Within GGA-PBEsol, AgInTe2 (silver indium telluride) (space group I-42m, #121) (remark: doubtful) is found to have a static k value of 14.2. As measured, AgInTe2 (I-42d) has a static permittivity of 8.1 (300 K, E perpendicular to [111]).
Within HSE06, Pt2IrCr3Zr6 (space group Cmmm, #65) is found to have a calculated band gap of 0.00 eV.
Within SCAN, Ca2Ba2Sb2O (space group I4/mmm, #139) is found to have a V/N of 30.5 A^3/atom.
Within LDA, ZrTe2 (space group R-3m) (at 4.5 GPa) (remark: without LO-TO splitting) is found to have a top zone-centre optical mode of 238 cm⁻¹.